Computed values

Compound & System & Method & Remark & Emission width at 0 K (hole capture at charge -2) [eV] \\
\hline
m-HfO2 & Au_Hf defect, net spin 0 μB at charge -1 and 1 μB at charge -2 & DD-r²SCAN & the host also self-traps holes; such values missed their lab check & 0.57 \\